{"formula": "reaction [Co(C4H5O6)(H2O)4]²⁺ ⇌ [Co(C4H4O6)(H2O)4]⁺ + H⁺ in aqueous solution", "case": "ligand, in any protonation state: L-tartrate", "xc": "ωB97M-V/SMD//B3LYP-D4 with no outer waters and a literature proton hydration energy", "remark": "this method missed its lab check; the method's mean absolute error on like measurements is 4.1 log units", "dissociation constant (pKa, 25 °C)": -9.2, "standard reaction Gibbs energy at 25 °C [kJ/mol]": -52.7}
{"formula": "Si(100)-(2×1), with one Cl on each dimer atom", "case": "surface Cl atom (bonded to Al of the adsorbate; 0.9 Å above the adsorbate-free surface's top heavy atom) beside reacted Al(NMe2)3 (turned into C6H18AlClN3 (with Cl from the slab, on Si)), coverage 0.85 per nm²", "xc": "r²SCAN+rVV10", "remark": "other products may be lower", "interatomic distance of the Cl-Al bond (substrate to adsorbate) [Å]": 2.16}
{"formula": "a-Si2N2O slab carrying 1.7 NH2, 3.4 OH and 3.4 NH per nm² of surface", "case": "etch step (*NH)2(*O)Si(OH) + H2O(g) → (*NH)(*O)Si(OH)2 + *NH2 (H2O breaking the Si-N back bond, with a neighbouring group of the surface as the proton's relay), 1.18 nm² slab cell, reaction at the Si with starting bonds of 1.62 and 1.66 Å to O and 1.70 and 1.73 Å to N, of which the 1.73 Å one is cleaved", "xc": "r²SCAN+rVV10", "remark": "its edge-sharing tetrahedra may be unusually reactive; one patch of a glass that a learned potential made; one site of one small amorphous model; the surface is metastable, as it has a lower form", "ΔZPE of reaction, from isolated reactants to product [eV]": 0.11}
{"formula": "HfSSe-over-HfS2 heterostructure (S-Hf-Se upward) with a top-layer displacement of 7/12 along the long cell diagonal relative to AbC CaB stacking", "case": "lateral sites named A, B, C from below, anions in upper case, cations in lower case, layers strained to a common in-plane lattice, AbC AbC at 1/3", "xc": "r²SCAN+rVV10", "remark": "not checked against measurements", "E − E(AbC AbC) [meV per unit cell]": 23.58, "interlayer separation measured between the facing planes of atoms [Å]": 3.182, "change in electrostatic potential from the bottom vacuum to the top vacuum [mV]": -36.9}
{"formula": "β-Si3N4(0001) functionalized with 6.0 F/nm² and 6.0 NH/nm²", "case": "recoil ejection of SiF from the surface, single-trajectory MD, 21.86 eV recoil of the whole SiF group along the outward surface normal, 3 Si-N bonds to the surface, Si 1.28 Å below the highest atom, 1.50 nm² cell, 0 K, departing fragment including ligands taken along by the kicked atoms and excluding any that broke off", "xc": "r²SCAN molecular dynamics", "peak binding force on the escaping fragment [eV/Å]": 9.38, "rise of the departing fragment at the greatest force [Å]": 1.03}
{"formula": "reaction Rh(EtCp)(cod)* + H* → Rh(cod)* + EtCpH* on Rh(211)", "case": "EtCpH: 1-ethylcyclopentadiene, cod: 1,5-cyclooctadiene", "xc": "harmonic transition-state theory on r²SCAN+rVV10//rev-vdW-DF2", "remark": "the same calculation in rev-vdW-DF2 missed its lab check on barriers; an adsorbate's ring lies on the surface, and has nearly left its metal; the saddle is only one stage's, and another may be higher; a lower path, on which other bonds change too, may exist; the barrier may be far too high, as the path may not begin at the reactant's lowest pose; DFT didn't follow the whole path; the slab's lower magnetic state isn't used", "log10 of the forward rate constant in site⁻¹ s⁻¹ at 200 °C and unit coverages": 0.7, "log10 of the forward rate constant in site⁻¹ s⁻¹ at 300 °C and unit coverages": 2.8, "log10 of the forward rate constant in site⁻¹ s⁻¹ at 400 °C and unit coverages": 4.3}
{"formula": "gaseous Ge2H4", "case": "name: digermene", "xc": "binary-encounter-Bethe (BEB) theory on G0W0 levels//ωB97X-D3(BJ)", "remark": "not checked against measurements", "Maxwellian-averaged ionization rate coefficient at an electron temperature of 2 eV [m³/s]": 8.9e-16, "Maxwellian-averaged ionization rate coefficient at an electron temperature of 3 eV [m³/s]": 5e-15, "Maxwellian-averaged ionization rate coefficient at an electron temperature of 5 eV [m³/s]": 2.4e-14, "Maxwellian-averaged ionization rate coefficient at an electron temperature of 10 eV [m³/s]": 9.6e-14}
{"formula": "[Ag(C2H8N2)2]⁺ in aqueous solution", "case": "roughly tetrahedral, singlet, ligand bound by 4 amine N; ligand, in any protonation state: ethylenediamine", "xc": "B3LYP-D4/C-PCM with no outer waters", "highest harmonic frequency [cm⁻¹]": 3575}
{"formula": "SnS-type PbGeSe2 monolayer, GeSe side up and PbSe side down", "case": "homogeneous ferroelectric switching, lattice constants fixed, s the path length over all atoms", "xc": "r²SCAN+rVV10", "remark": "not checked against measurements", "metal off-centering along the armchair direction at s = 0.85 Å [Å]": -0.22, "metal off-centering along the armchair direction at s = 1.02 Å [Å]": -0.31, "metal off-centering along the armchair direction at s = 1.14 Å [Å]": -0.38}
{"formula": "non-crystalline In-Zn oxide of metal composition In:Zn = 1:2", "case": "O atom (neighbours Zn at 1.98 Å (which has 4 O), Zn at 2.05 Å (4 O), Zn at 2.09 Å (5 O), In at 2.33 Å (5 O)), non-defective cell, melt-quench realization 5, spectrum broadened by 1 eV, photon energies calibrated using the experimental ZnO peak", "xc": "LAK with a full core hole on r²SCAN geometries", "remark": "not checked against measurements; a learned potential made the glass", "O K-edge XANES peak height (absolute cross section, peak 1 of 2) [Mb]": 0.99, "absolute height of the 2nd of 2 peaks in the oxygen K-edge absorption spectrum [Mb]": 0.95}
{"formula": "non-crystalline Ga-Zn oxide of metal composition Ga:Zn = 1:1", "case": "O atom (neighbours Zn at 1.94 Å (which has 4 O), Zn at 2.03 Å (4 O), Zn at 2.03 Å (4 O), Zn at 2.06 Å (3 O); 2.98 Å from the defect) at interstitial H (charge -1; as H on metal; nearest metals Zn at 1.7 Å, Zn at 1.8 Å, Zn at 2.3 Å, Zn at 2.4 Å and Zn at 2.7 Å)", "xc": "HSE06 on r²SCAN geometries", "remark": "such values missed their lab check; a learned potential made the glass; usually not the lowest form at this charge; includes a lasting rearrangement of the glass", "¹⁷O C_Q [MHz]": -2.87, "quadrupolar asymmetry": 0.64}
{"formula": "hydroxylated monoclinic HfO2(-111) with terminal and bridging OH densities of 2.3 and 2.3 nm⁻² respectively", "case": "band of the symmetric Hf-O stretch of OH bonded to two Hf (mixed with the symmetric Hf-O stretch of O bonded to two Hf; 3 modes per cell) at the reacting site before the step (O)2HfCl2* + H2O → (O)2HfCl(OH)* + HCl (earlier: HfCl4 binds at O-H and loses Cl as HCl, then the grafted group loses Cl as HCl to another O-H), 1.3 nm² surface cell", "xc": "PBEsol", "average length of the stretching bonds [Å]": 2.116}
{"formula": "pristine Ru(0001) slab", "case": "band of the antisymmetric W-F stretch of F bonded to Ru and W (the higher in wavenumber of 2 such; one mode per cell) at the reacting site before the step WF5* → WF4* + F* (earlier: WF6 dissociates at its bond to F), 1.0 nm² surface cell", "xc": "PBEsol", "remark": "such values missed their lab check in r2SCAN+rVV10", "ν̃_harm [cm⁻¹]": 477}
{"formula": "gaseous SiEt(OMe)3", "case": "name: ethyltrimethoxysilane", "xc": "binary-encounter-Bethe (BEB) theory on G0W0 levels//ωB97X-D3(BJ)", "remark": "not checked against measurements", "Maxwellian-averaged ionization rate coefficient at an electron temperature of 2 eV [m³/s]": 3.4e-16, "Maxwellian-averaged ionization rate coefficient at an electron temperature of 3 eV [m³/s]": 3.3e-15, "Maxwellian-averaged ionization rate coefficient at an electron temperature of 5 eV [m³/s]": 2.5e-14, "Maxwellian-averaged ionization rate coefficient at an electron temperature of 10 eV [m³/s]": 1.4e-13}
{"formula": "TiC (titanium(IV) carbide)", "sg": "Fm-3m", "case": "Cl bound to the Ti vacancy, Cl at Ti vacancy, 5 Ti and 6 C neighbours, host C displaced off lattice sites, vacancy formation included, Cl2 gas and elemental Ti references", "xc": "RPBE on rescaled r²SCAN geometries", "remark": "not checked against measurements", "E_sol (no ZPE) [eV]": 5.58, "energy of solution corrected for zero-point vibrations using r2SCAN frequencies [eV]": 5.63}
{"formula": "Mg at the Cu(111)/Ta-terminated rock-salt TaN(111) coincidence interface", "case": "ground-state solute site, one solute per 0.72 nm² of interface, lattice-matched at 13:9 surface cells with a 13.9° twist, TaN strained by -2.3% and -2.3%", "xc": "r2SCAN", "remark": "an idealized interface, with no sites tried inside the TaN; the partner has distorted", "distance between the magnesium solute and its closest copper neighbor [Å]": 2.50, "net atomic charge of the Mg solute (Bader) [e]": 1.59, "Voronoi volume V_V of solute Mg [Å3]": 12.6}